Q: What does PBEsol give for BaMgN12 (F222)?
A: The one-third of the trace of the high-frequency dielectric tensor is 3.206 and the long-wavelength index of refraction (isotropic average) is 1.790.

Q: What does r²SCAN give for Ag₂Cs₄PAs (#38) (remark: doubtful)?
A: The effective mass of electrons is 0.40 mₑ.

Task: estimate the HISS result for GaPdCaSr (#38).
Answer: theoretical E_gap 0.00 eV

Task: estimate the r2SCAN+rVV10 result for Sn2TiSiO6 (R3).
Answer: theoretical minimum direct band gap 1.662 eV

Q: What does rev-vdW-DF2 give for Sr3CdS4 (Pm-3m) (remark: without LO-TO splitting)?
A: The top zone-centre optical mode is 241 cm⁻¹.

Task: estimate the PBEsol result for In₂Co₃Ge (#65).
Answer: incompressibility 153 GPa

Task: estimate the PBEsol result for LiCo2P2 (I4/mmm) (remark: without LO-TO splitting).
Answer: top zone-centre optical mode 507 cm⁻¹

Task: estimate the HSE06 result for SrLaIr2P2 (P-3m1) (remark: without LO-TO splitting).
Answer: top zone-centre optical mode 334 cm⁻¹

Q: What does SevenNet-0 (machine-learned potential) give for MnFeO3 (R3)?
A: The incompressibility is 116 GPa.

Task: estimate the HISS result for GaInB₂P₄ (#38) (remark: doubtful).
Answer: theoretical minimum direct band gap 1.423 eV

Task: estimate the r2SCAN+D3(BJ) result for ZrTi2SnS8 (P2/m) (+1.5% biaxial strain in the (001) plane).
Answer: min. optical phonon freq. at Γ (imag. as negative) -93.06 cm⁻¹

Q: What does HSE06 give for SnPdSb₂ (#65)?
A: The E_f is -0.20 eV atom⁻¹.